Compound	Space group	System	Theory	Remark	Top optical phonon [cm-1]
Al3CaCu2	P6/mmm, No. 191	-	GGA-PBEsol	without LO-TO splitting	427
Co2P2Y	I4/mmm, No. 139	-1.6% isotropic strain within the (100) plane	GGA-PBEsol	without LO-TO splitting	428